Simulation summary

formula, symmetry, theory, unscreened intraband plasma energy [eV], energy of the lowest-lying plasmon [eV], solar absorptance of an opaque sample [%], T_lum (film thickness 10 nm) [%], interband ε2 averaged over 800–2500 nm
Hg3Tl, Pm-3m, r²SCAN, 6.70, 9.39, 35, 29, 13